Computed values

Crystal, Space group, Case, Functional, Result
La₃RhSn₃Ge₂, No. 189, -, r²SCAN, avg. Bader vol. (La) 23.5 Å^3; avg. Bader vol. (Rh) 21.8 Å^3; avg. Bader vol. (Sn) 26.4 Å^3; avg. Bader vol. (Ge) 27.5 Å^3
Sc₅Ga₃Al, No. 193, -, r²SCAN, distance between the nearest scandium and gallium atoms 2.79 Å; distance between the nearest scandium and aluminum atoms 2.83 Å; smallest scandium–scandium separation d_min 2.99 Å
MnCrI₄, No. 12, -, r2SCAN+U+rVV10, saturation magnetization 0.058 T
double perovskite Ca₂MgWO₆, -, -, r²SCAN, magnitude of the Mg quadrupole coupling constant 1.28 MHz; highest nuclear quadrupole resonance frequency of magnesium 0.370 MHz; main component Vzz of the EFG tensor at W -3.44 ×10²¹ V/m²; asymmetry parameter of the electric field gradient at W 0.45
NiGeTaO6, P42nm, -, r2SCAN+U shifted to the HSE06 gap, long-wavelength refractive index 2.60; high-frequency dielectric constant ε∞ 6.76; index of refraction n for 589 nm light 3.04; Δn(λ → ∞) 0.266; birefringence at 589 nm 0.754; photon energy at which the direct absorption coefficient reaches 1 μm⁻¹ 1.74 eV
Ca₄AuBiO, No. 107, -, r2SCAN+rVV10, reflectance at a wavelength of 450 nm 40 %; reflectance at a wavelength of 550 nm 30 %; reflectance at a wavelength of 633 nm 22 %; reflectance at a wavelength of 650 nm 21 %
Mg₅ZnIn, No. 123, -, r²SCAN, interband ε2 at 0.5 eV 95; interband ε2 at 0.75 eV 39; interband ε2 at 1 eV 22; interband ε2 at 1.25 eV 30; interband ε2 at 1.5 eV 41; interband ε2 at 2 eV 17
BaCuGaGe₂, No. 119, -, r²SCAN, magnitude of the Cu quadrupole coupling constant 8.92 MHz; highest nuclear quadrupole resonance frequency of copper 4.46 MHz; main component Vzz of the EFG tensor at Ga -4.68 ×10²¹ V/m²; asymmetry parameter of the electric field gradient at Ga 0.00; magnitude of the Ga quadrupole coupling constant 19.4 MHz; highest nuclear quadrupole resonance frequency of gallium 9.69 MHz
C12H24Cl2CuN4O18Sr2, P-1, -, r2SCAN+rVV10, heat of formation -1.0 eV atom⁻¹
Ru2Be3, P4/mbm, -, r²SCAN, heat of formation -0.4 eV atom⁻¹
SrPtGe, No. 109, -, r²SCAN, elastic constant C11 130 GPa; elastic constant C12 38.2 GPa; elastic constant C13 65.3 GPa; elastic constant C33 158 GPa; elastic constant C44 30.7 GPa; elastic constant C66 27.8 GPa
Sc₄IrZn₂Al, No. 166, Mössbauer signal from 193Ir nuclei, r²SCAN, isomer shift at Ir nuclei with respect to a metallic Ir absorber 2.11 mm/s